DFT results

crystal & symmetry & case & theory & remark & result & experimental value \\
\hline
SrCuBiF & P4/nmm & - & GGA-PBEsol & - & E$_{f}$ -1.6 eV/atom & - \\
V$_{3}$Mo$_{3}$Sb$_{2}$ & R32 & - & r²SCAN & - & bulk resistivity at room temperature 32 μΩ cm & - \\
MgTiNi$_{4}$ & F-43m & with the lattice vectors of MgHfNi$_{4}$ & r²SCAN & - & bulk resistivity at room temperature 36 μΩ cm & - \\
Ga3AlN4 & R3m & - & RPA@r2SCAN & - & E$_{f}$ -0.9 eV/atom & - \\
wurtzite AlN & P63mc & +1% uniaxial strain along [0001], other dimensions held & DD-r2SCANH & - & theoretical band gap E$_{g}$ 6.6 eV & unstrained AlN (2H, P63mc): band gap 6.2 eV (direct) \\
NaLi$_{3}$HfS$_{4}$ & P-43m & - & AM05 & - & one-third of the trace of the high-frequency dielectric tensor 3.302; n$_{∞}$ (orientational average) 1.817; birefringence (n$_{e}$ − n$_{o}$) 0.000 & - \\
Pb2Ge3 & R-3m & - & r²SCAN & - & density 7.233 g/cm³; average nearest-neighbor distance ⟨d$_{NN}$⟩ 2.652 Å; unit-cell parameter a 3.998 Å; cell length c 62.91 Å; avg. NN distance at the Pb site (4 neighbors) 3.136 Å & - \\
ScNaTe2 & R3m & - & revTPSS & doubtful: it includes the strain energy of another functional's geometry & E$_{f}$ -1.2 eV/atom & - \\
KIn4 & I4/mmm & - & r²SCAN & - & minimum optical phonon frequency ω$_{min}$ at the Γ point (imaginary modes negative) 37.60 cm^-1; phonon-induced electrical resistivity parallel to the basal plane at room temperature 15.25 μΩ cm; ρ$_{ph}$(300 K) along c 57.19 μΩ cm; electron-phonon mass enhancement parameter λ 0.375; electronic MFP λ$_{e}$ (T = 300 K) 12.18 nm & - \\
Cs5AuS2Se & P4/mmm & - & GGA-PBEsol & - & electron effective mass m* 0.43 m₀ & - \\
Cu$_{3}$TaS$_{2}$Te$_{2}$ & Cmm2 & under uniaxial strain of +3% in the [010] direction & r²SCAN & - & unit-cell parameter a 7.934 Å; unit cell dimension b 8.547 Å; cell length c 5.665 Å; density 5.973 g/cm³; average nearest-neighbor distance ⟨d$_{NN}$⟩ 2.397 Å; shortest S–X distance (X in the first shell) 2.305 Å & - \\
Al$_{5}$BiAs$_{2}$Se$_{3}$ & Pmm2 & - & HSE & - & mixing enthalpy with respect to Pmm2 Al$_{5}$As$_{3}$Se$_{3}$ and Pmm2 Al$_{5}$Bi$_{3}$Se$_{3}$ 19.03 meV/atom & - \\